| crystal | space group | system | method | result |
|---|---|---|---|---|
| mercury indium selenide | I-42m, no. 121 | - | r²SCAN+rVV10 | net moment 0.00 μB per atom |
| ZnGa<sub>2</sub>GeN<sub>4</sub> | I-4, no. 82 | temperature: 300 | Boltzmann equation in PET-MAD, on a structure that the potential relaxed and DFT didn't | share of the lattice thermal conductivity that is tunnelling between modes at 300 K by the Boltzmann equation in a learned potential 0.20 %; share of the heat-carrying phonons' scattering that is by four-phonon collisions at 300 K by the Boltzmann equation in a learned potential 3.6 %; free path beyond which half of the heat is carried at 300 K by the Boltzmann equation in a learned potential 305.4 nm; lattice thermal conductivity along a at 300 K by the Boltzmann equation in a learned potential 86.34 W/(m K); lattice thermal conductivity along b at 300 K by the Boltzmann equation in a learned potential 86.34 W/(m K); lattice thermal conductivity along c at 300 K by the Boltzmann equation in a learned potential 83.51 W/(m K) |
| Cs<sub>4</sub>CdGa<sub>12</sub>Sb<sub>6</sub>P<sub>4</sub> | R-3, no. 148 | - | DFT (r2SCAN) | bulk modulus 48 GPa |
| TaNb2O3 | P4/mmm | (100) surface | DFT (r2SCAN) | surface energy 1.73 J/m² |
| Li<sub>2</sub>Mg<sub>4</sub>InGa<sub>3</sub>Al<sub>2</sub>Te<sub>10</sub> | P2, no. 3 | - | hybrid DFT (HSE06) | calculated least direct gap 0.72 eV; calculated band gap with spin-orbit coupling 0.70 eV |
| Lu<sub>5</sub>CN<sub>4</sub> | I4/m, no. 87 | - | DFT (r2SCAN) | density 11.60 g/cm³; energy above competing phases 76 meV/atom; cohesive energy 6.52 eV/atom; states at Fermi level 0.28 per eV per atom |
| Ba<sub>2</sub>ScIrO<sub>6</sub> | Fm-3m, no. 225 | (110) slab | DFT (r2SCAN) | surface energy 1.40 J/m² |
| TlPb<sub>2</sub>As<sub>2</sub> | R-3m, no. 166 | - | rev-vdW-DF2 | volume 27.8 Å³ per atom |